When CuC2N3 (Cmcm) is calculated with DD-RSH-CAM, the calculated width of the largest electronic gap close to EF is 4.600 eV and the calculated electronic gap between occupied and empty levels is 4.600 eV.
When Zn substituting for In (next to 3 As and 1 P) in In4Ga3P3As4 (Cm) (1 in 12) is calculated with HSE06 (remark: doubtful), the calculated width of the largest electronic gap close to EF is 0.634 eV.
We ran HSE12 on monoclinic FeCr₂Se₄ (No. 12) and found that its highest spin magnetic moment among all atomic sites is 3.611 μB. Experimentally, it has an ordered moment of 3.4 μB (monoclinic, for Fe, neutron diffraction).
When monoclinic Mg₂CdZnSe₄(010) surface (No. 8) (6.3 Å thick) is calculated with HISS, the EA is 3.23 eV.
We ran LDA on a neutral W-on-Mo antisite (WMo) in rhombohedral WMoSe₄ (No. 160) (vs. pure elements, 24 atoms/cell) (remark: doubtful: it includes the strain energy of another functional's geometry) and found that its defect formation enthalpy ΔHf is 0.47 eV.
When tetragonal Sc₃CoCu₂ (No. 123) is calculated with r²SCAN+rVV10 (remark: doubtful: it includes the strain energy of another functional's geometry), the E_f is -0.30 eV per atom.
We ran PBEsol on a (010) slab of YAlO₃ (thickness: approx. 11 Å, indexing: ordered cell, substitution: Se for outermost O) and found that its IP is 5.33 eV.
When orthorhombic Sc₈Si₄CN (No. 65) is calculated with PBEsol, the mean atomic volume is 18.0 Å³ per atom.
When tetragonal Cu₅Al₂Si(100) surface (No. 139) (5.6 Å thick) is calculated with LDA (remark: doubtful: it includes the strain energy of another functional's geometry), the surface energy is 1.52 J/m².
When a neutral missing I atom (VI) in monoclinic Ba₂CN₂BrI (No. 8) (28 atoms per supercell) is calculated with DD-r²SCANH, the calculated width of the largest electronic gap close to EF is 3.405 eV, the calculated electronic gap between occupied and empty levels is 1.912 eV, the net spin magnetisation per cell is 1 μB and the highest spin magnetic moment among all atomic sites is 0.017 μB.
We ran PBEsol on a neutral missing La atom (VLa) in a sheet of LaHI₂ (64 atoms per supercell) and found that its IP is 6.19 eV.
When the (11-20) surface of Ba2Pt2Al (R-3m) (6.5 Å film) is calculated with PBEsol, the WF is 2.40 eV.
We ran PET-MAD-S 1.6 (machine-learned potential) on orthorhombic Hf₅TaRu₆ (No. 71) and found that its lowest Γ-point phonon frequency excluding acoustic modes (imaginary reported as negative) is 84.45 1/cm.
When tetragonal ZrNiSi(001) surface (No. 139) (19.4 Å thick) is calculated with PBEsol, the calculated bandgap energy is 0.00 eV.
When Na incorporated on the Zn sublattice (NaZn) in tetragonal ZnSnSb₂ (No. 122) (sublattice concentration 1/8) is calculated with r2SCAN, the ΔE_sub is 0.77 eV.
We ran SevenNet-l3i5 (machine-learned potential) on monoclinic Ba₃Mg₃Au₆ZnCd₂ (No. 5) and found that its isotropic shear modulus μ (Hill approximation) is 11.78 GPa, its VRH Young's modulus is 32.42 GPa, its frequency of the highest optical mode at Γ in the computed cell is 227.0 1/cm, its E_mix (ref. BaMgAu₂Zn and BaMgAu₂Cd, both C2) is 4.442 meV/atom, its Poisson's ratio νH in the Hill approximation is 0.376 and its longitudinal sound velocity vl (polycrystalline) is 2.668 km/s.